Relaxed structures from a DFT study of Au on Al's site in In3AlAs4 (P-43m)

They can include metastable forms and reference structures, such as a clean host or a free molecule. Learned potentials proposed many of the starting structures, and made any amorphous part.

A periodic cell (Al5As24AuIn18), relaxed in r2SCAN+rVV10 with forces of up to 0.19 eV/Å left:
48
Lattice="-5.9727 -5.9727 5.9727 -5.9727 5.9727 5.9727 -5.9727 0 -11.9455" pbc="T T T"
As -7.498 -1.29 -10.415
As -7.473 1.448 -7.401
In -8.979 -3.089 -5.969
Al -6.035 -0.002 -6.002
In -8.969 3.093 -5.983
As -13.296 -1.52 -4.615
As -7.454 -1.45 -4.571
As -10.535 1.508 -4.572
As -4.616 1.462 -4.61
As -10.442 -4.685 -4.464
In -14.786 -0.019 -3.096
In -3.087 0.004 -3.104
In -11.918 -3.079 -3.001
In -5.987 -2.972 -3.005
In -8.99 0.032 -3.033
In -11.948 3.078 -3
As -10.521 -1.434 -1.472
As -4.567 -1.407 -1.457
As -13.334 1.435 -1.466
As -7.411 1.412 -1.449
As -10.505 4.558 -1.4
In -8.967 -2.955 -0.001
Al -11.926 0 -0.004
Al -5.995 -0.007 0.006
In -8.961 2.96 -0.003
As -7.416 4.561 1.396
As -13.348 -1.408 1.456
As -7.403 -1.441 1.47
As -10.506 1.416 1.451
As -4.588 1.439 1.454
In -5.996 -3.078 3
In -11.931 -2.972 3.008
In -8.928 0.032 3.03
In -5.973 3.077 2.989
In -14.829 -0.002 3.101
In -3.137 -0.001 3.091
As -7.477 -4.683 4.466
As -4.62 -1.515 4.612
As -10.47 -1.44 4.571
As -13.312 1.467 4.61
As -7.382 1.506 4.57
In -8.941 -3.081 5.954
Al -11.891 0.006 5.999
Al -5.973 0.026 5.974
In -8.943 3.092 5.981
Au -5.973 5.923 5.969
As -10.444 1.447 7.403
As -10.428 -1.296 10.42

A periodic cell (Al5As24AuIn18, atomic moments summing to 1.2 μB), relaxed in r2SCAN+rVV10:
48
Lattice="-5.9727 -5.9727 5.9727 -5.9727 5.9727 5.9727 -5.9727 0 -11.9455" pbc="T T T"
As -7.4 1.42 -7.412
In -8.954 -2.997 -5.98
Al -5.972 0.004 -5.978
In -8.937 2.998 -5.994
As -7.412 -1.42 -4.551
As -4.543 1.443 -4.551
As -10.52 1.47 -4.555
As -10.5 -4.552 -4.542
In -11.944 -3.005 -2.999
In -5.979 -2.973 -2.99
In -14.862 -0.012 -3.046
In -8.97 0.022 -3.002
In -3.003 -0.006 -2.995
In -11.956 3.016 -2.991
As -16.386 -1.414 -1.507
As -10.52 -1.42 -1.442
As -4.556 -1.425 -1.43
As -13.37 1.433 -1.441
As -7.399 1.433 -1.437
As -10.511 4.547 -1.426
In -8.962 -2.963 -0.002
Al -11.947 0.01 -0.001
Al -5.977 0.006 0.002
In -8.959 2.981 -0.001
As -13.366 -1.424 1.428
As -7.402 -1.425 1.444
As -10.519 1.433 1.435
As -4.553 1.432 1.435
As -7.408 4.55 1.427
As -1.531 -1.403 1.505
In -11.94 -2.972 2.987
In -5.972 -3.007 2.998
In -14.919 -0.009 2.994
In -8.952 0.021 3.001
In -3.059 -0.006 3.043
In -5.961 3.013 2.984
As -7.427 -4.55 4.546
As -13.38 1.445 4.547
As -10.515 -1.413 4.551
As -4.582 -1.444 4.581
As -7.397 1.469 4.552
In -8.97 -2.993 5.973
Al -11.952 0.01 5.979
Al -5.974 0.023 5.973
In -8.975 3.002 5.988
Au -5.969 5.832 5.963
As -7.366 -1.445 7.362
As -10.515 1.422 7.411

A periodic cell (Al5As24AuIn18, charge +2, atomic moments summing to 1.2 μB), relaxed in r2SCAN+rVV10:
48
Lattice="-5.9727 -5.9727 5.9727 -5.9727 5.9727 5.9727 -5.9727 0 -11.9455" pbc="T T T"
As -7.432 1.442 -7.4
In -8.941 -3.019 -5.995
Al -6.004 0.001 -5.978
In -8.951 3.035 -5.949
As -7.425 -1.438 -4.55
As -10.52 1.464 -4.56
As -4.578 1.453 -4.579
As -10.455 -4.613 -4.488
In -14.839 0.019 -3.065
In -3.074 -0.037 -3.067
In -11.948 -3.02 -2.985
In -8.963 0.016 -3.004
In -11.9 3.033 -2.99
In -5.967 2.985 -2.974
As -16.432 -1.358 -1.483
As -10.506 -1.433 -1.455
As -13.35 1.437 -1.456
As -4.577 -1.412 -1.434
As -7.404 1.424 -1.436
As -10.509 4.564 -1.404
In -8.962 -2.975 -0.003
Al -11.921 0.003 -0.013
Al -6.001 0.001 0.014
In -8.959 2.963 -0.002
As -13.342 -1.412 1.433
As -10.511 1.425 1.437
As -7.41 4.566 1.404
As -7.415 -1.439 1.453
As -1.498 -1.361 1.493
As -4.574 1.438 1.452
In -5.969 -3.021 2.979
In -8.955 0.013 3.001
In -11.951 2.985 2.971
In -6.015 3.032 2.981
In -14.845 -0.04 3.062
In -3.08 0.026 3.062
As -7.469 -4.611 4.49
As -10.498 -1.434 4.548
As -4.587 -1.481 4.582
As -13.345 1.455 4.574
As -7.397 1.464 4.557
In -8.961 3.035 5.942
In -8.98 -3.019 5.986
Al -11.918 0.003 5.973
Al -5.974 0.017 5.973
Au -5.978 5.966 5.976
As -7.362 -1.48 7.362
As -10.487 1.441 7.401

A periodic cell (Al5As24AuIn18, charge +4), relaxed in r2SCAN+rVV10 with forces of up to 0.12 eV/Å left:
48
Lattice="-5.9727 -5.9727 5.9727 -5.9727 5.9727 5.9727 -5.9727 0 -11.9455" pbc="T T T"
As -7.407 1.418 -7.416
In -8.929 -3.001 -6.006
Al -6 -0.021 -5.973
In -8.959 2.969 -5.948
As -10.526 1.426 -4.553
As -4.576 1.436 -4.577
As -10.492 -4.611 -4.537
As -7.42 -1.44 -4.537
In -11.968 -3.002 -2.99
In -8.95 0.003 -2.98
In -3.077 -0.05 -3.045
In -11.895 2.991 -2.984
In -5.981 2.966 -2.99
As -10.502 -1.448 -1.454
As -13.377 1.414 -1.453
As -4.581 -1.426 -1.424
As -7.4 1.427 -1.429
As -10.518 4.564 -1.424
In -8.972 -3.005 -0.012
Al -11.933 -0.016 -0.032
Al -6.007 -0.008 0.014
Au -0.018 -0.009 -0.012
In -8.968 2.963 -0.009
As -13.359 -1.432 1.402
As -7.437 -1.445 1.429
As -1.464 -1.397 1.448
As -10.529 1.421 1.411
As -4.563 1.421 1.437
As -7.416 4.567 1.413
In -5.976 -2.995 2.962
In -14.854 -0.061 3.031
In -8.977 0.003 2.967
In -3.055 0.022 3.037
In -11.948 2.964 2.967
In -6.041 2.992 2.969
As -7.445 -4.599 4.519
As -10.523 -1.431 4.513
As -7.413 1.43 4.546
As -4.581 -1.484 4.566
As -13.363 1.441 4.553
In -8.972 2.989 5.935
In -9.014 -2.996 5.977
Al -11.938 -0.014 5.952
Al -5.983 -0.005 5.97
As -7.393 -1.483 7.365
As -10.53 1.423 7.4
In -8.915 0.021 8.891
As -10.506 -1.393 10.507

A periodic cell (Al5As24AuIn18, charge -2), relaxed in r2SCAN+rVV10:
48
Lattice="-5.9727 -5.9727 5.9727 -5.9727 5.9727 5.9727 -5.9727 0 -11.9455" pbc="T T T"
As -10.526 -1.427 -7.381
As -7.38 1.407 -7.436
As -10.496 4.514 -7.412
Al -11.94 0.006 -5.964
Al -5.946 0.018 -5.998
In -8.949 2.97 -6.037
Au -11.913 -5.948 -5.947
In -8.96 -2.966 -5.919
As -13.354 -1.43 -4.554
As -4.54 1.454 -4.561
As -10.474 -4.488 -4.49
As -7.367 -1.385 -4.54
As -10.517 1.456 -4.538
As -13.378 4.515 -4.522
In -11.901 -2.965 -2.977
In -5.966 -2.953 -2.961
In -14.928 -0.064 -2.963
In -8.965 0.022 -2.995
In -2.964 0.058 -2.983
In -12.013 2.971 -2.968
As -10.524 -1.371 -1.395
As -4.503 -1.423 -1.424
As -13.401 1.412 -1.385
As -7.392 1.449 -1.439
As -10.509 4.535 -1.444
In -8.955 -2.942 0.004
Al -11.964 0.022 0.048
Al -5.942 0.02 -0.027
In -8.955 2.999 0.003
As -13.403 -1.427 1.438
As -7.386 -1.375 1.41
As -4.505 1.415 1.399
As -10.515 1.454 1.455
As -7.398 4.531 1.455
In -11.942 -2.958 2.975
In -6.013 -2.97 2.994
In -2.978 -0.067 2.97
In -8.943 0.023 3.006
In -14.931 0.057 3
In -5.895 2.971 2.982
As -7.409 -4.51 4.522
As -10.538 -1.388 4.552
As -13.358 1.453 4.581
As -7.39 1.454 4.552
In -8.941 -2.973 5.92
Al -11.954 0.016 6.018
In -8.955 2.974 6.045
As -10.523 1.413 7.448

A periodic cell (Al5As24AuIn18, charge -1, atomic moments summing to 0.6 μB), relaxed in r2SCAN+rVV10:
48
Lattice="-5.9727 -5.9727 5.9727 -5.9727 5.9727 5.9727 -5.9727 0 -11.9455" pbc="T T T"
As -7.431 1.426 -7.417
Al -5.998 0.004 -6.003
In -8.956 3.029 -6.006
In -8.976 -3.036 -5.946
As -7.416 -1.424 -4.559
As -10.529 1.477 -4.559
As -4.584 1.454 -4.592
As -10.462 -4.597 -4.477
In -3.037 0.023 -3.053
In -11.913 -3.029 -2.994
In -5.981 -2.969 -2.987
In -14.857 -0.041 -3.038
In -8.981 0.021 -3.017
In -11.975 3.024 -2.986
As -10.527 -1.407 -1.437
As -4.545 -1.415 -1.446
As -13.368 1.423 -1.433
As -7.406 1.43 -1.45
As -10.508 4.543 -1.42
In -8.964 -2.951 -0.001
Al -11.947 0.01 0.015
Al -5.976 0.005 -0.014
In -8.959 2.975 -0.001
As -13.375 -1.415 1.444
As -7.397 -1.412 1.438
As -10.513 1.431 1.449
As -4.553 1.422 1.426
As -7.41 4.545 1.421
As -1.496 -1.386 1.498
In -11.939 -2.967 2.986
In -6.006 -3.031 2.992
In -8.939 0.022 3.016
In -3.064 -0.035 3.034
In -5.938 3.022 2.98
In -14.884 0.022 3.051
As -7.464 -4.595 4.479
As -4.591 -1.475 4.584
As -10.509 -1.417 4.559
As -13.341 1.456 4.591
As -7.387 1.477 4.556
In -8.948 -3.032 5.937
Al -11.926 0.01 6.003
Al -5.974 0.011 5.973
In -8.957 3.032 5.999
Au -5.972 5.942 5.967
As -7.356 -1.478 7.357
As -10.485 1.429 7.416
As -10.449 -1.392 10.448

A periodic cell (Al5As24AuIn18, charge +1, atomic moments summing to 0.6 μB), relaxed in r2SCAN+rVV10:
48
Lattice="-5.9727 -5.9727 5.9727 -5.9727 5.9727 5.9727 -5.9727 0 -11.9455" pbc="T T T"
As -7.439 1.458 -7.388
As -10.579 -1.478 -7.336
In -8.963 -3.048 -5.987
Al -11.944 0.039 -5.969
Al -6.01 0.01 -5.974
In -8.951 3.07 -5.961
Au -11.941 5.818 -5.975
As -13.305 -1.483 -4.608
As -7.441 -1.439 -4.56
As -10.525 1.503 -4.561
As -4.572 1.458 -4.57
As -10.477 -4.632 -4.504
In -14.792 0.013 -3.107
In -3.053 -0.022 -3.055
In -11.94 -3.042 -2.998
In -5.98 -2.969 -2.999
In -8.974 0.031 -3.015
In -11.928 3.069 -2.993
As -10.514 -1.429 -1.461
As -16.364 -1.317 -1.54
As -13.344 1.448 -1.466
As -4.574 -1.403 -1.438
As -7.402 1.428 -1.438
As -10.51 4.569 -1.396
In -8.961 -2.957 0.001
Al -11.925 0.017 -0.011
Al -5.991 0.011 0.02
In -8.956 2.973 0.001
As -13.341 -1.399 1.444
As -10.507 1.429 1.446
As -7.404 4.572 1.403
As -7.402 -1.436 1.469
As -1.551 -1.307 1.548
As -4.574 1.449 1.465
In -11.932 -2.968 3.003
In -5.966 -3.042 2.999
In -8.937 0.03 3.02
In -5.986 3.066 2.988
In -14.861 -0.024 3.063
In -3.118 0.028 3.111
As -7.439 -4.63 4.512
As -10.477 -1.433 4.565
As -13.346 1.462 4.575
As -7.385 1.503 4.565
In -8.954 -3.046 5.981
Al -11.906 0.016 5.979
In -8.953 3.073 5.966
As -10.468 1.454 7.397

A periodic cell (Al5As24AuIn18, charge +1, atomic moments summing to 1.8 μB), relaxed in r2SCAN+rVV10:
48
Lattice="-5.9727 -5.9727 5.9727 -5.9727 5.9727 5.9727 -5.9727 0 -11.9455" pbc="T T T"
As -7.397 1.427 -7.414
In -8.939 -2.965 -5.985
Al -5.971 0.004 -5.975
In -8.949 2.973 -5.959
As -4.546 1.443 -4.555
As -10.481 -4.518 -4.514
As -7.397 -1.416 -4.538
As -10.513 1.43 -4.542
In -11.954 -2.969 -2.977
In -5.974 -2.983 -2.988
In -8.952 0.008 -2.982
In -3.012 -0.017 -3.008
In -11.921 2.978 -2.974
As -16.462 -1.449 -1.453
As -10.51 -1.417 -1.426
As -4.551 -1.425 -1.427
As -13.382 1.429 -1.426
As -7.396 1.437 -1.432
As -10.513 4.552 -1.426
In -8.959 -2.978 -0.004
Al -11.946 0.005 0.003
Al -5.977 0.007 -0.003
Au -0.006 0.002 0.005
In -8.961 2.979 -0.003
As -13.368 -1.428 1.425
As -7.409 -1.419 1.424
As -10.522 1.437 1.43
As -4.539 1.43 1.427
As -7.408 4.548 1.424
As -1.466 -1.46 1.46
In -11.944 -2.985 2.985
In -5.964 -2.967 2.971
In -14.906 -0.018 3.002
In -8.966 0.006 2.978
In -3.006 0.005 3
In -5.997 2.98 2.973
As -7.436 -4.519 4.51
As -10.522 -1.417 4.535
As -13.373 1.441 4.549
As -7.406 1.43 4.54
As -4.555 -1.434 4.554
In -8.978 -2.968 5.979
Al -11.95 0.001 5.973
Al -5.975 0.008 5.974
In -8.973 2.972 5.954
As -7.396 -1.433 7.393
As -10.526 1.426 7.412
In -8.941 0.01 8.942

A periodic cell (Al5As24AuIn18, charge +3, atomic moments summing to 0.6 μB), relaxed in r2SCAN+rVV10 with forces of up to 0.14 eV/Å left:
48
Lattice="-5.9727 -5.9727 5.9727 -5.9727 5.9727 5.9727 -5.9727 0 -11.9455" pbc="T T T"
As -7.413 1.45 -7.397
In -8.936 -3.007 -5.995
Al -5.998 0.002 -5.969
Au -11.945 5.915 -5.97
In -8.946 3.027 -5.947
As -10.519 1.474 -4.558
As -4.566 1.454 -4.568
As -10.482 -4.604 -4.525
As -7.426 -1.426 -4.541
In -14.824 0.029 -3.079
In -11.949 -3.011 -2.99
In -5.974 -2.978 -2.993
In -8.958 0.028 -2.989
In -3.056 -0.026 -3.035
In -11.905 3.036 -2.994
As -16.415 -1.332 -1.476
As -13.357 1.446 -1.456
As -10.505 -1.426 -1.45
As -4.571 -1.404 -1.42
As -7.393 1.434 -1.425
As -10.512 4.573 -1.41
In -8.962 -2.974 -0.002
Al -11.926 0.016 -0.018
Al -5.992 0.01 0.027
In -8.956 2.973 0.003
As -13.342 -1.404 1.426
As -10.516 1.434 1.436
As -7.405 4.581 1.417
As -7.413 -1.435 1.455
As -1.505 -1.327 1.495
As -4.562 1.447 1.459
In -11.94 -2.983 2.996
In -5.958 -3.016 2.981
In -14.853 -0.04 3.049
In -8.952 0.024 2.996
In -6.007 3.038 2.987
In -3.084 0.046 3.085
As -7.426 -4.597 4.538
As -10.494 -1.425 4.54
As -4.589 -1.474 4.588
As -13.352 1.458 4.568
As -7.393 1.478 4.559
In -8.982 -3.008 5.99
Al -11.917 0.004 5.969
Al -5.971 0.024 5.972
In -8.956 3.032 5.955
As -7.353 -1.474 7.354
As -10.492 1.439 7.404

A periodic cell (Al5As24AuIn18, charge -1, atomic moments summing to 0.6 μB), relaxed in r2SCAN+rVV10 with forces of up to 0.15 eV/Å left:
48
Lattice="-5.9727 -5.9727 5.9727 -5.9727 5.9727 5.9727 -5.9727 0 -11.9455" pbc="T T T"
As -7.452 1.413 -7.426
In -8.975 -3.042 -5.958
Al -6.009 0 -6.014
In -8.99 3.021 -6.028
As -7.411 -1.439 -4.564
As -10.53 1.449 -4.564
As -4.588 1.437 -4.601
As -10.438 -4.573 -4.434
In -3.053 -0.019 -3.073
In -11.93 -3.025 -2.975
In -5.986 -2.985 -2.984
In -14.884 -0.081 -3.024
In -8.981 -0.003 -3.023
In -11.98 3.004 -3.004
As -7.413 1.418 -1.458
As -10.535 -1.407 -1.43
As -4.549 -1.433 -1.44
As -13.379 1.411 -1.448
As -10.524 4.524 -1.426
In -8.974 -2.964 -0.008
Al -11.959 0.012 0.014
Al -5.981 0.003 -0.019
In -8.964 2.963 -0.005
As -13.384 -1.438 1.426
As -7.401 -1.425 1.423
As -10.519 1.423 1.448
As -4.554 1.408 1.427
As -7.403 4.521 1.418
As -1.467 -1.382 1.456
In -11.948 -2.985 2.974
In -6.001 -3.041 2.975
In -3.051 -0.072 3.009
In -8.949 -0.003 3.004
In -5.927 3.007 2.995
In -14.877 -0.019 3.053
As -7.518 -4.572 4.438
As -10.533 -1.422 4.548
As -7.395 1.449 4.542
As -4.596 -1.492 4.575
As -13.354 1.442 4.587
In -8.977 -3.027 5.937
Au -6.015 -5.812 5.995
Al -11.937 0.008 6.001
Al -5.984 -0.006 5.967
In -8.947 3.012 5.991
As -7.369 -1.492 7.357
As -10.479 1.414 7.411
As -10.509 -1.367 10.489

A periodic cell (Al5As24AuIn18, charge -2), relaxed in r2SCAN+rVV10 with forces of up to 0.16 eV/Å left:
48
Lattice="-5.9727 -5.9727 5.9727 -5.9727 5.9727 5.9727 -5.9727 0 -11.9455" pbc="T T T"
As -7.357 1.375 -7.465
As -10.461 4.473 -7.455
In -8.92 2.939 -6.063
In -8.928 -2.975 -5.956
Al -11.915 -0.02 -5.993
Al -5.922 -0.006 -6.022
As -7.342 -1.407 -4.561
As -10.494 1.43 -4.564
As -4.521 1.43 -4.58
As -10.436 -4.488 -4.506
As -13.359 4.481 -4.546
In -11.887 -2.982 -2.995
In -14.907 -0.085 -3
In -8.947 -0.005 -3.018
In -2.942 0.037 -3.001
In -11.995 2.937 -2.99
As -4.487 -1.451 -1.45
As -7.374 1.417 -1.457
As -10.493 4.508 -1.471
As -10.501 -1.399 -1.415
As -13.381 1.379 -1.408
In -8.931 -2.972 -0.015
Al -11.942 -0.006 0.027
Al -5.924 -0.015 -0.046
In -8.935 2.978 -0.023
Au -17.78 -0.047 0.061
As -13.382 -1.456 1.415
As -7.363 -1.413 1.396
As -10.495 1.431 1.43
As -4.486 1.392 1.367
As -7.382 4.506 1.431
In -2.961 -0.09 2.935
In -11.926 -2.986 2.96
In -6.001 -3.018 2.986
In -14.914 0.03 2.973
In -8.923 -0.005 2.978
In -5.881 2.939 2.951
In -11.922 2.988 2.991
As -7.363 -4.577 4.526
As -4.534 -1.451 4.529
As -10.511 -1.42 4.528
As -7.371 1.427 4.527
As -13.338 1.421 4.558
In -8.906 -3.012 5.883
Al -11.93 -0.017 5.993
In -8.937 2.949 6.015
As -7.361 -1.453 7.36
As -10.506 1.389 7.418

A periodic cell (Al11As48AuIn36), relaxed in r2SCAN+rVV10:
96
Lattice="5.9727 11.9455 5.9727 5.9727 5.9727 -11.9455 -5.9727 11.9455 -5.9727" pbc="T T T"
As 1.437 19.351 -16.45
In 2.985 17.954 -14.928
As 1.438 16.471 -13.384
Al 0.007 17.885 -11.951
In 2.987 20.889 -11.954
Al 5.977 11.928 -11.935
In 2.985 14.917 -11.945
As 4.548 10.501 -10.511
As 1.421 13.357 -10.513
As -1.435 16.474 -10.505
As 4.546 16.472 -10.514
As 1.423 19.331 -10.525
As 4.532 22.456 -10.52
In 3.052 5.993 -9.021
In 2.992 11.938 -8.958
In 5.984 14.924 -8.951
In 2.986 17.906 -8.965
In -0.007 20.883 -8.964
In 5.967 20.896 -8.969
In 2.976 23.883 -8.967
In 6.028 8.983 -8.948
In -0.022 14.896 -8.948
In 5.973 26.842 -8.947
As 4.575 7.394 -7.414
As 1.433 10.506 -7.406
As 7.407 10.539 -7.371
As -1.459 13.352 -7.368
As 4.551 13.362 -7.399
As 1.428 16.462 -7.419
As 7.423 16.491 -7.418
As 4.551 19.332 -7.405
As 10.495 19.354 -7.416
As 1.421 22.45 -7.408
As 7.364 22.482 -7.409
As 4.52 25.296 -7.381
Al 0.033 5.968 -6
In 2.994 8.942 -5.984
Au -5.963 11.942 -5.98
Al -0.013 11.912 -5.961
Al 5.965 11.937 -5.956
In 2.984 14.913 -5.976
In 8.957 14.903 -5.987
Al 0.009 17.889 -5.99
Al 5.99 17.899 -5.978
In 2.99 20.897 -5.983
In 8.967 20.942 -6.03
In -2.998 14.936 -5.92
Al 5.946 23.882 -5.949
As 1.417 13.361 -4.551
As 10.531 16.392 -4.559
As 4.546 16.479 -4.554
As 1.439 19.316 -4.582
As 7.43 19.354 -4.58
As 1.433 7.391 -4.546
As -1.453 10.498 -4.537
As 4.533 10.505 -4.539
As 7.385 13.368 -4.537
As -1.415 16.495 -4.542
As 4.505 22.458 -4.51
In 2.982 5.962 -2.978
In -0.01 8.949 -2.987
In 2.977 11.941 -2.984
In -0.01 14.915 -2.984
In 5.974 14.934 -2.983
In -2.99 17.907 -2.99
In 2.985 17.908 -2.998
In 0 20.855 -3.019
In 5.986 20.898 -3.001
In 2.919 23.89 -2.93
As 7.447 16.49 -1.465
As 4.574 19.319 -1.456
As 1.426 4.524 -1.421
As -1.424 7.381 -1.422
As 4.544 7.384 -1.423
As 1.428 10.501 -1.431
As -1.411 13.356 -1.409
As 4.547 13.367 -1.429
As 1.426 16.485 -1.444
As -1.432 19.32 -1.442
As 1.397 22.344 -1.43
In 2.992 8.953 0.006
Al 0.003 11.928 0.005
Al 5.966 11.926 0.005
In 2.982 14.929 -0.008
In 8.952 14.925 0.01
Al -0.001 17.903 -0.003
In 3.001 20.868 -0.023
As 1.428 7.395 1.427
As 4.534 10.514 1.44
As 1.413 13.374 1.405
As 7.368 13.373 1.449
As 4.548 16.505 1.393
As 1.434 19.326 1.426
In 2.991 12 2.979
In 5.922 14.957 2.992
In 2.989 17.915 2.983

A periodic cell (Al11As48AuIn36, charge -1, atomic moments summing to 0.6 μB), relaxed in r2SCAN+rVV10:
96
Lattice="5.9727 11.9455 5.9727 5.9727 5.9727 -11.9455 -5.9727 11.9455 -5.9727" pbc="T T T"
As 1.432 19.366 -16.429
In 2.989 17.965 -14.922
As 4.549 13.356 -13.364
As 1.437 16.485 -13.38
As 4.569 19.343 -13.347
Al 5.972 11.912 -11.936
In 2.98 14.918 -11.949
Al -0.001 17.892 -11.945
Al 5.975 17.902 -11.94
In 2.991 20.906 -11.944
Al 5.974 23.9 -11.942
As 4.541 10.495 -10.509
As 1.422 13.358 -10.517
As -1.439 16.476 -10.503
As 4.544 16.472 -10.516
As 1.423 19.341 -10.525
As 4.537 22.475 -10.514
In 3.015 5.98 -8.979
In 2.994 11.93 -8.964
In -0.024 14.89 -8.952
In 2.99 17.914 -8.968
In -0.005 20.889 -8.957
In 5.97 20.905 -8.969
In 2.979 23.901 -8.957
In 5.957 26.874 -8.955
In 6.022 8.982 -8.93
In 5.982 14.92 -8.949
As 4.562 7.403 -7.394
As 1.431 10.509 -7.401
As 7.407 10.555 -7.364
As -1.455 13.35 -7.375
As 4.548 13.36 -7.395
As 1.431 16.459 -7.429
As 7.418 16.488 -7.417
As 4.56 19.331 -7.408
As 10.479 19.355 -7.411
As 1.426 22.456 -7.407
As 7.371 22.491 -7.416
As 4.534 25.308 -7.379
In 2.987 8.943 -5.969
Al -0.01 11.92 -5.963
Au -5.938 11.953 -5.995
In 2.987 14.917 -5.973
In 8.968 14.931 -5.965
Al 0.012 17.88 -5.995
Al 5.991 17.896 -5.974
In 2.997 20.892 -5.99
In 8.953 20.925 -6.03
Al 5.958 23.879 -5.965
In 2.975 26.855 -5.951
Al 5.966 11.943 -5.944
In -3.003 14.912 -5.92
As 1.441 19.308 -4.598
As 7.417 19.35 -4.569
As 1.424 7.391 -4.536
As -1.452 10.511 -4.537
As 4.528 10.512 -4.529
As 1.416 13.37 -4.546
As 7.385 13.38 -4.535
As 10.515 16.45 -4.538
As -1.421 16.498 -4.543
As 4.545 16.481 -4.548
As 4.535 22.452 -4.536
In 2.972 5.951 -2.97
In -0.017 8.952 -2.987
In 2.976 11.953 -2.974
In -0.005 14.934 -2.979
In 5.971 14.932 -2.972
In -2.978 17.926 -2.978
In 2.993 17.921 -2.994
In 0.034 20.862 -3.025
In 5.986 20.887 -2.996
In 2.953 23.855 -2.959
As 1.422 4.512 -1.422
As 4.545 7.382 -1.424
As 1.427 10.504 -1.43
As 4.546 13.37 -1.416
As 1.427 16.503 -1.435
As 7.427 16.483 -1.43
As 4.583 19.315 -1.437
As -1.422 19.351 -1.433
As 1.426 22.364 -1.449
In 2.994 8.95 0.009
Al 5.967 11.924 0.013
In 2.979 14.938 -0.003
Al 5.994 17.899 -0.005
In 3.007 20.88 -0.038
As 1.424 7.39 1.424
As 4.537 10.509 1.443
As 1.407 13.376 1.402
As 4.541 16.503 1.411
As 1.43 19.357 1.425
As 7.375 13.362 1.452
In 2.986 11.997 2.978
In 5.918 14.925 2.997
In 2.981 17.93 2.976

A periodic cell (Al11As48AuIn36, charge +1, atomic moments summing to 0.6 μB), relaxed in r2SCAN+rVV10:
96
Lattice="5.9727 11.9455 5.9727 5.9727 5.9727 -11.9455 -5.9727 11.9455 -5.9727" pbc="T T T"
As 1.474 19.286 -16.442
As 1.444 16.458 -13.366
Al 5.977 11.906 -11.937
In 2.993 14.897 -11.937
Al 0.012 17.878 -11.939
Al 5.976 17.889 -11.94
In 2.988 20.89 -11.942
Al 5.971 23.882 -11.945
As 4.547 10.469 -10.52
As 1.43 13.343 -10.505
As -1.431 16.461 -10.502
As 4.543 16.468 -10.513
As 1.425 19.329 -10.52
As 4.531 22.464 -10.517
In 3.003 5.976 -8.978
In 5.991 8.929 -8.96
In 2.995 11.914 -8.959
In 5.973 14.909 -8.959
In 2.984 17.903 -8.963
In -0.007 20.876 -8.96
In 5.956 20.9 -8.964
In 2.972 23.888 -8.964
In -0.003 14.901 -8.948
In 5.976 26.849 -8.936
As 4.56 7.368 -7.399
As 1.439 10.49 -7.401
As 7.406 10.501 -7.402
As -1.431 13.336 -7.383
As 4.549 13.348 -7.405
As 1.431 16.467 -7.406
As 7.404 16.485 -7.418
As 4.543 19.329 -7.404
As 10.474 19.328 -7.435
As 1.418 22.447 -7.411
As 7.372 22.47 -7.408
As 4.521 25.291 -7.38
Al 0.022 5.96 -5.984
In 2.996 8.935 -5.97
Al 0.004 11.905 -5.956
Al 5.966 11.918 -5.975
In -2.987 14.899 -5.952
In 2.984 14.904 -5.977
In 8.951 14.924 -5.988
Al -0.004 17.887 -5.979
Al 5.971 17.894 -5.976
In 2.98 20.891 -5.987
In 8.942 20.912 -6.018
Al 5.958 23.88 -5.954
In 2.982 26.863 -5.96
As 7.387 13.362 -4.551
As 4.536 16.472 -4.553
As 1.424 19.332 -4.561
As 7.414 19.332 -4.566
As 1.441 7.371 -4.539
As -1.422 10.482 -4.526
As 4.54 10.499 -4.537
As 1.424 13.357 -4.546
As 10.524 16.427 -4.526
As -1.43 16.471 -4.537
As 4.522 22.436 -4.531
In 2.983 5.939 -2.973
In 0.008 8.924 -2.976
In 2.981 11.935 -2.984
In 0.003 14.917 -2.982
In 5.963 14.919 -2.991
In -2.992 17.905 -2.991
In 2.981 17.911 -2.998
In -0.009 20.895 -2.994
In 5.982 20.893 -2.993
In 2.964 23.887 -2.967
In -2.945 11.934 -2.945
As 4.57 19.312 -1.451
As 1.422 4.494 -1.42
As -1.421 7.364 -1.42
As 4.54 7.373 -1.423
As 1.433 10.496 -1.429
As -1.401 13.365 -1.4
As 4.544 13.36 -1.429
As 1.428 16.491 -1.438
As 7.417 16.462 -1.445
As -1.433 19.334 -1.435
As 1.448 22.395 -1.412
In 2.986 8.937 0.001
Al 5.966 11.921 -0.002
In 2.984 14.929 -0.014
In 3.017 20.871 -0.001
As 1.425 7.381 1.425
As 4.529 10.51 1.434
As 1.401 13.383 1.399
As 7.379 13.355 1.443
As 4.541 16.492 1.407
As 1.431 19.333 1.431
In 2.951 11.973 2.951
In 5.932 14.931 2.976
In 2.984 17.91 2.984
Au 5.959 11.959 5.956
